First-principles data

Calculations on Ti on Al's site in wurtzite AlN [P63mc] (charge 0, spin 1/2, about Cs symmetry, nucleus: N with 3 Al at 1.86 to 1.88 Å and 1 Ti at 2.00 Å, 2.0 Å from the atom with the most spin, mean of 2 alike) with PBEsol on HSE06 geometries yield an isotropic hyperfine parameter A$_{iso}$ of ¹⁴N of -2.41 MHz, an axial part b of the ¹⁴N hyperfine interaction (A∥ = a$_{iso}$ + 2b) of 1.11 MHz, a quadrupolar coupling constant C$_Q$ for nitrogen-14 of -0.49 MHz and a Voronoi atomic spin population ρ of 0.025 electrons.
With r2SCAN on HSE06 geometries, we obtain for the complex formed by a substitutional beryllium impurity at the gallium site and a substitutional beryllium impurity at the gallium site (Be$_{Ga}$–Be$_{Ga}$) in GaN (charge -1, spin 1/2, about Cs symmetry, nucleus: N with 4 Ga at 1.94 to 1.96 Å, 3.0 Å from the atom with the most spin, mean of 2 alike) (remark: in a test radical the isotropic part was over 25% off the all-electron value) an isotropic hyperfine parameter A$_{iso}$ of ¹⁴N of 4.25 MHz and an axial part b of the ¹⁴N hyperfine interaction (A∥ = a$_{iso}$ + 2b) of 2.02 MHz.
With r2SCAN on HSE06 geometries, we obtain for the complex formed by a boron antisite on the nitrogen site and a substitutional aluminum impurity at the boron site (B$_{N}$–Al$_{B}$) in h-BN (at the measured lattice, charge -1, spin 1/2, about Cs symmetry, nucleus: N with 3 B at 1.46 to 1.59 Å and 1 Al at 2.05 Å, 2.86 Å from the atom with the most spin) (remark: in a test radical the isotropic part was over 25% off the all-electron value) an isotropic hyperfine parameter A$_{iso}$ of ¹⁴N of 2.15 MHz and an axial part b of the ¹⁴N hyperfine interaction (A∥ = a$_{iso}$ + 2b) of 0.37 MHz.